We ran HSE on a Ga vacancy near the interface of Al2O3 on In0.5Ga0.5As(001) with As surface termination (depth 2.4 Å in In0.5Ga0.5As from interface 2, the lower (001) In0.5Ga0.5As face, As-terminated, in contact with Al2O3, bonded to 4 As) (remark: one site in one model; one charge is only metastable; the defect moves or rebonds away from this site; this method missed its lab check) and found that its transition level above valence band of In0.5Ga0.5As (+1/0) is 1.12 eV, its transition level below conduction band of In0.5Ga0.5As (+1/0) is -0.60 eV, its transition level above valence band of amorphous Al2O3 (+1/0) is 4.70 eV and its transition level below conduction band of amorphous Al2O3 (+1/0) is 0.74 eV.